DFT results

AgCu (P4/nmm); optB86b-vdW; formation energy: 0.06 eV/atom
MgSbS₂Cl (C2/m, no. 12); SCAN; formation energy: -1.14 eV/atom